Computed values

* La4YAu5 in P4/mmm, (110) surface, 7.8 Å film: DFT-r2SCAN D(E) averaged from about 0.2 eV below to about 0.2 eV above E_F 0.836 states/eV per atom
* Zr3Cr2N5 in C2/m, (100) surface, 8.8 Å film: DFT-PBEsol work function Φ 4.45 eV
* Nb3 Sn2 V4 in No. 164: HISS (remark: doubtful: a missing or small moment may come from starting with too little spin, or none) D(E) averaged from about 0.4 eV below to about 0.4 eV above E_F 0.687 states/eV per atom
* D019 Mn3Ge, zinc dopant on a germanium site (Zn_Ge), 1 out of 6: DFT-HSE06 energy of substitution 0.09 eV